The band of the bend of OH bonded to Si (mixed with the Si-O stretch of OH bonded to Si; the higher in wavenumber of 2 such; one mode per cell) at the reacting site before the step O-H* + O-SiCl3* → (O)2SiCl2* + HCl (earlier: SiCl4 binds at O-H and loses Cl as HCl) on amorphous SiO2 with 4.1 OH per nm² (1.5 nm² cell) was studied in rev-vdW-DF2 (remark: such values missed their lab check in r2SCAN+rVV10; one small patch, and a learned potential made the glass), where its wave number (harmonic) equals 1034 1/cm.